Within HSE06, Mg2O6PbSn in R-3 is found to have a theoretical Eg (direct) of 3.21 eV.

CaRhSi in P213 was studied in r²SCAN, where its theoretical electronic band gap equals 0.00 eV.